First-principles data

Crystal  Symmetry  Method  Bulk modulus [GPa]
In2BNSb2  Cm  DFT (PBEsol)  67